Simulation summary

crystal	symmetry	system	functional	N(E) within ~0.4 eV of EF [states/eV per atom]
Ba3MgLa3Se8	R-3m	neutral La-on-Ba antisite, 30-atom cell	r2SCAN meta-GGA	0.277